[HSE06] baddeleyite-type hafnia, Y atom occupying a Hf lattice site complexed with a W atom occupying a Hf lattice site, charge 0, spin 1/2, about C1 symmetry, nucleus: O with 1 W at 2.11 Å and 3 Hf at 2.17 to 2.27 Å, 2.11 Å from the atom with the most spin: isotropic hyperfine parameter a for ¹⁷O = -0.31 MHz, axial component of the ¹⁷O hyperfine tensor, (A∥ − A_iso)/2 = -4.86 MHz, oxygen-17 quadrupole coupling constant (QCC) = -2.40 MHz, asymmetry of the EFG tensor = 0.26, N↑ − N↓ in the atom's Voronoi cell = 0.036 electrons, p-projected spin magnetization within the atom's PAW sphere = 0.011 electrons
[HSE06] alpha-quartz silica, oxygen divacancy, total magnetization (μB): 0 for q = 0, 1 for q = -1, metastable minimum for q = 0 (remark: such barriers missed their lab check, and real ones can be far lower): classical electron-capture energy barrier from the crossing of the configuration-coordinate curves, initial charge 0 = 0.03 eV, nonradiative electron capture barrier in the Marcus approximation, charge state 0 before capture = 0.02 eV